Simulation summary

Q: What does WC give for Mg2 O8 Sb2 Sr1 (R-3, No. 148)?
A: The theoretical bandgap energy is 2.14 eV.

Task: estimate the optB86b-vdW result for Au1 Ga1 Pd1 Pt1 (P4mm, No. 99).
Answer: theoretical bandgap energy 0.00 eV